crystal  system  functional  remark  result
bare TiN(100)  TiBr4 adsorbed on a full inhibitor layer of aniline (bound by aniline → C6H6N* + ½ H2; 4.5 per nm²), less one molecule per cell,, 1.78 nm² cell  transition-state theory on rev-vdW-DF2//r2SCAN+rVV10  not checked against measurements; with estimated vibrations  log10 of the first-order rate constant for molecular desorption in s⁻¹ at 250 °C 12.9
Cu (111), bare  HfCl4 adsorbed on a full inhibitor layer of imidazole (bound by imidazole → C3H3N2* + ½ H2; 6.1 per nm²), 1.48 nm² supercell, gas pressure 10 Pa  transition-state theory on rev-vdW-DF2//r2SCAN+rVV10  not checked against measurements; with estimated vibrations  log10 of the equilibrium site occupancy (fraction of sites) by the intact molecule at 250 °C, neglecting reactions -9.6
a-HfO₂ with a surface OH coverage of 6.7 per nm²  trimethylgallium adsorbed on a full inhibitor layer of aniline (bound by aniline + OH* → C6H6N* + H2O; 4.2 per nm²), less one molecule per cell,, A = 1.19 nm² per cell  transition-state theory on rev-vdW-DF2//r2SCAN+rVV10  not checked against measurements; one patch of a glass that a learned potential made; with estimated vibrations  Arrhenius parameter Ea of molecular desorption at 250 °C 0.45 eV; log10 of the first-order rate constant for molecular desorption in s⁻¹ at 150 °C 10.7; log10 of the first-order rate constant for molecular desorption in s⁻¹ at 250 °C 11.8; log10 of the first-order rate constant for molecular desorption in s⁻¹ at 350 °C 12.5
a-Al₂O₃ with a surface OH coverage of 7.2 per nm²  reaction O-H* + ZnEt2 → O-ZnEt* + C2H6 (ZnEt2 = diethylzinc) at a full inhibitor layer of aniline (bound by aniline + OH* → C6H6N* + H2O; 4.5 per nm²), less one molecule per cell,, A = 1.11 nm² per cell  rev-vdW-DF2//r2SCAN+rVV10  not checked against measurements; one patch of a glass that a learned potential made; the slab has a lower form  transition-state energy relative to the separated reactants 0.52 eV; ΔETS = ETS(with inhibitor) − ETS(without inhibitor), best site on each surface 0.94 eV; ΔE, separated reactants → adsorbed products -1.05 eV; overall energy change of reaction from isolated reactants to isolated products -1.34 eV